Simulation summary

crystal; space group; system; theory; remark; result
CdNiO2; P3m1; -; DFT (PBE); -; "electronic density of states near the Fermi level (within about 0.4 eV) 0.504 states/eV per atom; spin polarisation in the vicinity of the Fermi level -70.39 %; largest single-site spin moment (m_max) 1.507 μB"
tetragonal AgAuCuIn; P4/mmm; 2/2 superlattice; DFT (PBE); -; electronic density of states near the Fermi level (within about 0.4 eV) 0.269 states/eV per atom
hexagonal Co₂Fe; P6̄m2; -; WC; -; "electronic density of states near the Fermi level (within about 0.4 eV) 1.306 states/eV per atom; spin polarisation in the vicinity of the Fermi level -39.04 %; largest single-site spin moment (m_max) 2.325 μB"
monoclinic GeNiPdSi; Pm; -; DFT (PBEsol); -; electronic density of states near the Fermi level (within about 0.4 eV) 0.279 states/eV per atom
Y2Al2SiGe; Amm2; 1 + 1 superlattice; rSCAN; -; electronic density of states near the Fermi level (within about 0.4 eV) 0.270 states/eV per atom
Y2PtAuZn2; P4mm; 2 + 2 superlattice; DFT (PBEsol); doubtful: the k-mesh, or the interpolation on it, may be too coarse; electronic density of states near the Fermi level (within about 0.4 eV) 0.435 states/eV per atom
tetragonal Co₃Fe₂Ni₃; P4̄m2; -; DFT (PBEsol); -; "electronic density of states near the Fermi level (within about 0.4 eV) 0.870 states/eV per atom; spin polarisation in the vicinity of the Fermi level -56.96 %; largest single-site spin moment (m_max) 2.773 μB"
CdHgO2; P4/nmm; 2 + 2 superlattice; DFT (PBE); doubtful; electronic density of states near the Fermi level (within about 0.4 eV) 0.117 states/eV per atom
orthorhombic MoTaTi; Imma; -; DFT (r2SCAN); -; electronic density of states near the Fermi level (within about 0.4 eV) 0.732 states/eV per atom
rhombohedral BrClPd; R3m; 1/1 superlattice; DFT (LDA); doubtful; electronic density of states near the Fermi level (within about 0.4 eV) 1.288 states/eV per atom
orthorhombic B₄CoFe₂Ni; Pmm2; 1/1 superlattice; DFT (PBE); doubtful: the average over energy may be far from the value at the Fermi level itself, and can even change the other way; "electronic density of states near the Fermi level (within about 0.4 eV) 0.491 states/eV per atom; spin polarisation in the vicinity of the Fermi level -8.58 %"
monoclinic ordered PtGe₀.₂₅Si₀.₇₅; Pm; -; DFT (PBE); -; electronic density of states near the Fermi level (within about 0.4 eV) 0.263 states/eV per atom